{"formula": "monoclinic ZrO2", "sg": "P21/c", "case": "C on O's site next to Ti on Zr's site, charge +4, at a 3-fold site of O, C1 symmetry, atom: the defect's C, with 2 O and 1 Ti as neighbours", "xc": "r2SCAN", "remark": "the structure may be metastable in r2SCAN", "largest wavenumber from the one-atom partial Hessian (rest of the lattice frozen) [cm⁻¹]": 1185, "middle principal Einstein frequency of the atom with the rest of the lattice held fixed [cm⁻¹]": 1085, "Einstein wavenumber along the softest principal axis (all other atoms fixed) [cm⁻¹]": 481}
{"formula": "thermal ALD Ir on Ir(100), pulse sequence Ir(CH2CHCH2)3 → O3 → H2", "case": "doses: 10 Pa for 2 s then 100 Pa for 10 s then 100 Pa for 10 s, with 5 s purges", "xc": "a mean-field microkinetic model on optB88-vdW//rev-vdW-DF2 (worse than guessing on published processes)", "remark": "this model missed its lab check; the model has no sink for the precursor's carbon, so any that stays limits growth; etching; that may be false, as this functional puts deposition too far uphill; the outcome rests on a by-product's vapour pressure, which is very unsure; etching may be this functional's error", "net number of Ir atoms deposited per unit area per cycle at 400 °C [atoms/nm²]": -1.1}